rSCAN gives a nanosheet of trigonal HfSTe [P3m1, No. 156] (3 layers thick) (remark: doubtful) a work function of 4.74 eV.
DFT (PBEsol) gives the (11-20) surface of Ti2C [R-3m] (7.6 Å film) a work function of 3.15 eV.
DFT (PBE) gives a (010)-oriented orthorhombic TiNbAl₄ surface [Amm2, No. 38] (thickness t = 3.9 Å) a work function of 4.12 eV.
DFT (PBE) gives a (110)-oriented B2 cobalt aluminide surface [Pm3̄m, No. 221] (thickness t = 10.1 Å) a work function of 4.86 eV.
DFT (PBE) gives a (100)-oriented tetragonal CsZr₂As₂ surface [I4/mmm, No. 139] (thickness t = 4.5 Å) a work function of 2.41 eV.
DFT (PBEsol) gives the (11-20) surface of Ge2SiC [P3m1] (3.6 Å film) a work function of 4.45 eV.
HSEsol gives a (311)-oriented cubic magnesium germanide surface (thickness t = 5.8 Å) a work function of 4.21 eV.
DFT (PBEsol) predicts that a (112̄0)-oriented rhombohedral Ta₂BP surface [R3̄m, No. 166] (thickness t = 6.7 Å) has a work function of 4.56 eV.
DFT (PBEsol) gives the (010) face of orthorhombic Li₂CuO₂ (lithium cuprate) [Immm, No. 71] (thickness t = 5.5 Å) a work function of 3.29 eV.
r2SCAN meta-GGA gives a (110)-oriented orthorhombic TiNbCu₄ surface [Amm2, No. 38] (thickness t = 5.7 Å) a work function of 3.88 eV.
DFT (PBEsol) gives a (110)-oriented tetragonal InSn surface [P4/mmm, No. 123] (thickness t = 4.7 Å) a work function of 4.34 eV.
optB86b-vdW gives a (010)-oriented orthorhombic PdNiSi₂ surface [Pmn2₁, No. 31] (thickness t = 21.5 Å) a work function of 4.93 eV.
DFT-LDA predicts that a nanosheet of 1T-chromium ditelluride (1L) has a work function of 5.35 eV.
rev-vdW-DF2 gives a sheet of Ta2PdS6 [C2/m] (2 layers) a work function of 5.68 eV.
AM05 gives a (0001)-oriented rhombohedral W₄Mo surface [R3̄m, No. 166] (thickness t = 13.6 Å) a work function of 3.79 eV.
Experimentally, SiC (6H, P63mc) has a work function of 4.7 eV (300 K, n-type). DFT (PBE) gives the (001) surface of rock-salt SiC [Fm-3m] (12.2 Å film) a work function of 4.58 eV.
rev-vdW-DF2 predicts that a (001)-oriented orthorhombic ZrPtSi surface [Pnma, No. 62] (thickness t = 18.8 Å) has a work function of 4.19 eV.
When TiSi2 (Fddd) is measured, the work function is 3.95 eV. DFT (PBE) gives a (001)-oriented C49 titanium disilicide surface (thickness t = 7.2 Å) a work function of 4.43 eV.
DFT (PBE) predicts that a (0001) slab of Ni₂In₃ (~10 Å thick) has a work function of 4.04 eV.
DFT-LDA gives a (010)-oriented monoclinic Ag₂CuAl surface [Cm, No. 8] (thickness t = 7.4 Å) a work function of 4.33 eV.
rev-vdW-DF2 gives a nanosheet of BiSbTa₂Se₈ a work function of 5.68 eV.
rev-vdW-DF2 predicts that a sheet of InMnPCl [R3m] (2 layers) (remark: doubtful) has a work function of 5.15 eV.
When Cd (P63/mmc) is measured, the work function is 4.22 eV (relatively uncertain, contact potential difference). DFT (PBE) predicts that a (0001)-oriented hcp cadmium surface [P6₃/mmc, No. 194] (thickness t = 7.9 Å) (remark: doubtful: the k-mesh, or the interpolation on it, may be too coarse) has a work function of 4.00 eV.
Experimentally, TiN (Fm-3m) has a work function of 3.74 eV. r2SCAN meta-GGA gives the (001) face of osbornite (titanium nitride) (thickness t = 10.5 Å) a work function of 2.78 eV.
DFT (PBE) predicts that a (101̄0)-oriented trigonal Ti₃CN₂ surface [P3̄m1, No. 164] (thickness t = 10.5 Å) has a work function of 3.85 eV.
DFT (PBEsol) gives a (100)-oriented tetragonal Ag₂NiSn surface [P4/nmm, No. 129] (thickness t = 4.2 Å) a work function of 4.37 eV.
DFT (PBE) predicts that a (001)-oriented MoPt2-type VPt₂ surface (thickness t = 16.8 Å) has a work function of 5.21 eV.
DFT (PBEsol) gives a (001)-oriented monoclinic Ru₂GaBi surface [P2₁, No. 4] (thickness t = 5.1 Å) a work function of 4.08 eV.
DFT (PBEsol) predicts that a (100)-oriented tetragonal CeRuPO surface [P4/nmm, No. 129] (thickness t = 6.0 Å) has a work function of 3.75 eV.
DFT (PBEsol) gives a nanosheet of Fe₂SSe (remark: doubtful) a work function of 4.84 eV.
DFT (PBE) predicts that the (11-20) surface of NbWCN [P3m1] (5.9 Å film) has a work function of 4.29 eV.
DFT (PBE) predicts that a (112̄0)-oriented trigonal Si₂CGe surface [P3m1, No. 156] (thickness t = 8.7 Å) has a work function of 4.33 eV.